vacancy-ordered double perovskite potassium hexachlorotitanate, (111) slab, 5.6 Å thick film
functional: TM
remark: doubtful: it includes the strain energy of another functional's geometry
surface energy: 0.11 J m-2

CrCa3N3 (space group Cmcm), point defect V_{N}^0 (site 2 of 2), calculated in a cell of 28 atoms
functional: HISS
total spin moment ms of the cell: 5 μ_B

Nb2CSe2 (space group R-3m)
functional: rev-vdW-DF2
average DOS within approximately ±0.2 eV of the Fermi level: 0.219 states/eV per atom
arithmetic mean of the Voigt and Reuss shear moduli: 37.13 GPa
Young's modulus (Voigt–Reuss–Hill average): 93.42 GPa
elastic tensor component C11: 247.5 GPa
elastic tensor component C12: 49.47 GPa
elastic tensor component C13: 22.16 GPa

CuPt5 (space group C2/m), (110) slab, 5.3 Å thick film
functional: WC
E_vac − EF: 5.59 eV

Ca2RuH6 (space group Fm-3m), (111) surface, 16.4 Å film
functional: HSE12s
E_vac − E_VBM: 4.90 eV

Cu4Ni2Y (space group I4/mmm), (101) slab, 3.8 Å thick film
functional: HSE
computed band gap: 0.00 eV

Al8RuCo3Ta2Ti2 (space group Fmm2)
functional: GGA-PBEsol
V/N: 14.6 Å³ per atom

Cu3PSe4 (copper selenophosphate) (space group Pmn21), point defect Pd_{Cu} (site 1 of 2), 1 out of 12
functional: PET-OMat-S (machine-learned potential)
energy of substitution: 0.41 eV